DFT results

formula, space group, system, functional, remark, result
Bi₄TeSe₅, Cm, -, rVV10, -, computed bandgap 0.19 eV
Ba₃Fe₂SnO₉ (barium iron tin oxide), P4/mmm, "neutral v_Ba center (site 1 of 2), 30-atom cell", r2SCAN meta-GGA, -, average outward relaxation of the first-neighbor shell around the defect 0.055 Å; largest atomic shift in the host crystal 0.147 Å
dititanium carbide, Fd3̄m, "La_Ti center, 1 in 32", DFT (PBEsol), -, substitutional energy 2.84 eV
SrPdAuSn₂ intermetallic, P4/nmm, "(100) surface, 9.3 Å film", DFT-LDA, -, density of states within about 0.2 eV of the Fermi energy 0.551 states/eV per atom
V₃RhAu intermetallic, I4mm, "Ag_Rh center, 1 in 5", r2SCAN meta-GGA, -, substitutional energy 1.34 eV
CaZn3Ta4N4O8, P-42m, -, TASK, -, computed bandgap 1.58 eV
InAlSe₂ (indium aluminum selenide), Cc, "S_Se center (site 2 of 2), 1 in 16", PET-MAD-S 1.6 (machine-learned potential), -, substitutional energy -0.36 eV
LiH2AsOF6, Imma, "neutral H vacancy, 44-atom cell", HSE06 hybrid DFT, doubtful, computed maximum gap around the Fermi energy 4.243 eV